crystal & symmetry & case & theory & remark & result \\
\hline
TiRu & Pm$\bar{3}$m, No. 221 & F at a vacancy trap on the Ru sublattice, fluorine with 1 Ru and 4 Ti in its coordination shell & DFT-r2SCAN & - & partial charge on fluorine from Bader analysis -0.82 e; F Bader volume 9.3 Å³ \\
molybdenum hemicarbide (Mo$_{2}$C) & Pbcn, No. 60 & F$_{i}$ migration, highest TS for [001] diffusion, F coordination: 5 Mo + 2 C & DFT-r2SCAN & - & partial charge on fluorine from Bader analysis -0.83 e; F Bader volume 8.3 Å³ \\
unpassivated germanium (100) in the p(2×2) tilted-dimer structure & - & F atom (bonded to W; one of 5 alike) of intact adsorbed WF6, adsorption density 0.78 nm⁻² & r2SCAN on r2SCAN+rVV10 geometries & partly dissociated, with a bond stretched by over 18%; less sure, as electrons probably drifted into a level that the hole pulls down & final-state Bader charge of F, including the core-hole charge 0.03 e; gain in QTAIM electron population of the adsorbate due to the core hole (exaggerates the charge transfer) 0.33 \\
monoclinic HfO$_{2}$($\bar{1}$11) fluorinated to 18.3 F atoms/nm² & - & surface F atom (bonded to 2 Hf; 3.1 Å below the adsorbate-free surface's top heavy atom) beside intact adsorbed SiMe3(OMe), adsorption density 0.76 nm⁻² & r2SCAN on r2SCAN+rVV10 geometries & the surface is metastable, as it has a lower form; a bond of the surface opens & F Bader charge (ground state) -0.76 e; final-state Bader charge of F, including the core-hole charge -0.03 e \\
excess fluorine atom in a-Hf$_{41}$Si$_{11}$N$_{48}$ & - & in one cell, at the highest saddle of the easiest endless path, with nearby atoms Si 1.79, Hf 2.09, N 2.66 Å away & DFT-r2SCAN & a learned potential made the glass & AIM charge of F -0.91 e; F partial volume (approx.) 10.4 Å³; largest displacement magnitude among host atoms (on N) 0.47 Å \\